Computed values

We ran DFT (PBEsol) on Al₃PAs₂ (P6₃mc) and found that its static refractive index n(0) averaged over directions is 3.020.
When HgAlSI (P3m1) is calculated with SOGGA (remark: doubtful), the static refractive index n(0) averaged over directions is 2.545.
We ran N12 on CaMgTl₂Br₃Cl₃ (P1) and found that its static refractive index n(0) averaged over directions is 1.934.
We ran DFT (PBEsol) on Li4NBr (R-3m) and found that its static refractive index n(0) averaged over directions is 2.109.
When MgSc₂SiO₆ (R3̄) is calculated with DFT (PBEsol), the static refractive index n(0) averaged over directions is 2.064 and the signed birefringence (n_ε − n_ω) is -0.091.
When ordered Sr₀.₂₅Ba₀.₇₅S (P4/mmm) is calculated with DFT (PBEsol), the static refractive index n(0) averaged over directions is 2.230 and the signed birefringence (n_ε − n_ω) is -0.001.
When ScAlO₃ (scandium orthoaluminate) (R3c) is calculated with DFT (PBEsol), the static refractive index n(0) averaged over directions is 2.060 and the signed birefringence (n_ε − n_ω) is -0.065.
We ran DFT (PBEsol) on Sc₂InAl₂N₅ (R3̄m) and found that its static refractive index n(0) averaged over directions is 2.927.
When ScAlTa₂O₈ (Cmmm) is calculated with DFT (PBEsol), the static refractive index n(0) averaged over directions is 2.247.
When NaLiMgTe₂ (P3m1) is calculated with DFT (PBEsol), the static refractive index n(0) averaged over directions is 2.346.
When Ba3Sc4O9 (R-3) is calculated with SOGGA, the static refractive index n(0) averaged over directions is 2.190 and the signed birefringence (n_ε − n_ω) is 0.070.
When Al4PAs3 (P-4m2) is calculated with DFT (PBEsol), the static refractive index n(0) averaged over directions is 3.037.
We ran DFT (PBEsol) on RbCu3Se2 (P-3m1) and found that its static refractive index n(0) averaged over directions is 2.453.
We ran DFT (PBEsol) on half-Heusler TaCoSn (F4̄3m) and found that its static refractive index n(0) averaged over directions is 4.606 and its signed birefringence (n_ε − n_ω) is 0.000.
When Y₂LuAlO₆ (R3̄) is calculated with DFT (PBEsol), the static refractive index n(0) averaged over directions is 2.080 and the signed birefringence (n_ε − n_ω) is -0.148.
When LaLuO₃ (lanthanum lutetium oxide) (P6̄m2) is calculated with DFT (PBEsol), the static refractive index n(0) averaged over directions is 1.933 and the signed birefringence (n_ε − n_ω) is 0.278.
We ran DFT (PBEsol) on ScCu2GaO4 (P-3m1) and found that its static refractive index n(0) averaged over directions is 2.462.
We ran DFT (r2SCAN) on AcLuO3 (Cm) and found that its static refractive index n(0) averaged over directions is 2.057.
We ran DFT (PBEsol) on SrCa2Sb2 (P-3m1) and found that its static refractive index n(0) averaged over directions is 2.878.
When GaVO₄ (gallium orthovanadate) (Cmcm) is calculated with DFT (LDA), the static refractive index n(0) averaged over directions is 2.116.
We ran DFT (PBEsol) on BaTa2O6 (P-31m) and found that its static refractive index n(0) averaged over directions is 2.012 and its signed birefringence (n_ε − n_ω) is -0.275.
When GaAl₂P₃ (Imm2) is calculated with DFT (PBEsol), the static refractive index n(0) averaged over directions is 3.006.
When zinc blende aluminium phosphide ((111)-plane biaxial strain: -3%) is calculated with DFT (r2SCAN), the static refractive index n(0) averaged over directions is 2.709 and the signed birefringence (n_ε − n_ω) is 0.042. When unstrained AlP (zincblende, F-43m) is measured, the refractive index is 3 (at 500 nm).
We ran DFT (PBEsol) on ScGaAl₂N₄ (P3m1) and found that its static refractive index n(0) averaged over directions is 2.367 and its signed birefringence (n_ε − n_ω) is -0.017.
When Ag2AlBS4 (I-4) is calculated with DFT (PBEsol), the static refractive index n(0) averaged over directions is 2.654 and the signed birefringence (n_ε − n_ω) is -0.102.